First-principles data

Formula & Symmetry & Method & Remark & Result \\
\hline
Cr$_5$Ge$_3$ & I4/mcm, #140 & r²SCAN+D3 & - & mean atomic volume 14 A^3/atom \\
Na$_2$ZnGe$_2$Se$_6$ & I4/mcm, #140 & PBEsol & - & E$_{form}$ -0.6 eV/atom \\
YNiSi$_3$ & Cmmm, #65 & r²SCAN+rVV10 & - & cohesion energy 5.47 eV/atom \\
chalcopyrite copper iron disulfide & - & PBE0 & the highest of several in any direction & ω$_{LO}$(Γ) 399 cm-1 \\